DFT results

low-density a-InGaZnO4 model with ρ = 5.53 g·cm⁻³, metal with a share of the trapped electrons at an O vacancy (charge 0) | LAK ΔSCF on r2SCAN geometries (remark: not checked against measurements; a learned potential made the glass; some sites may ionize in a larger cell) | average Zn 2p chemical shift at 11 zinc sites from the mean zinc binding energy in the defect-free film: 0.10 eV | lowest Zn 2p binding energy shift among 11 Zn sites with respect to the Zn average in the defect-free film: -0.39 eV | Zn 2p binding energy minus its mean over Zn atoms in the defect-free film, highest of 11 sites where the atom in question is Zn: 0.53 eV | site-to-site variation (1σ) in the Zn 2p core-level shift across the 11 sites where the atom in question is Zn: 0.29 eV | mean Zn 2p core-level binding-energy shift over the 5 sites bonded to 2 O (relative to the Zn mean in the defect-free film): 0.33 eV | mean Zn 2p core-level binding-energy shift over the 6 sites bonded to 3 O (relative to the Zn mean in the defect-free film): -0.10 eV